First-principles data

Compound, Symmetry, System, Method, Remark, Result
MoC, P6̄m2, "Pd in solid solution, element-rich limits at μ_i = μ_i(pure element) or where a vacancy formation energy reaches zero, other compounds neglected", optB86b-vdW on r2SCAN geometries, the same calculation in r2SCAN missed its lab check; this route is in doubt, "equilibrium activation energy for diffusion by the C vacancy mechanism, relative to its most stable site (Mo-rich limit) 6.92 eV; activation energy for C-vacancy-mediated diffusion at equilibrium under C-rich conditions, referenced to the most stable site 8.27 eV"
ZrC, Fm3̄m, "Zn in solid solution, element-rich limits at μ_i = μ_i(pure element) or where a vacancy formation energy reaches zero, other compounds neglected", RPBE on r2SCAN geometries, the same calculation in r2SCAN missed its lab check, "equilibrium activation energy for diffusion by the C vacancy mechanism, relative to its most stable site (Zr-rich limit) 2.91 eV; activation energy for C-vacancy-mediated diffusion at equilibrium under C-rich conditions, referenced to the most stable site 3.78 eV"